Simulation summary

HISS run on interstitial H defect in the near-interface region of a HfO2/SiO2/Si0.75Ge0.25(001) stack with the Si0.75Ge0.25 strained to match Si, 0.4 Å into the Si0.75Ge0.25 from interface 4, the lower (001) face of Si0.75Ge0.25 against SiO2, bonded to 2 Si at charge +1, bonded to 1 Si at charge -1 (remark: one site in one model; one charge is only metastable; its depth differs with its charge; the same calculation in HSE06 missed its lab check) finished: thermodynamic charge-state transition energy (0/-1) from the valence band top of Si0.75Ge0.25 = -0.65 eV
HSE06 run on interstitial H near the SiO2/Si0.75Ge0.25(110) interface, with Si0.75Ge0.25 strained to match Si, 8.5 Å into the Si0.75Ge0.25 from interface 2, bonded to 2 Si at charge +1, bonded to 1 Si at charge -1 (remark: one site in one model; this method missed its lab check) finished: thermodynamic charge-state transition energy (+1/-1) from the valence band top of Si0.75Ge0.25 = 0.47 eV, E_CBM(Si0.75Ge0.25) − ε(+1/-1) = 0.42 eV, Fermi level above the amorphous SiO2 VBM at which charge states +1 and -1 have equal formation energy = 4.32 eV, thermodynamic transition level (+1/-1), energy below the conduction band minimum of amorphous SiO2 = 3.15 eV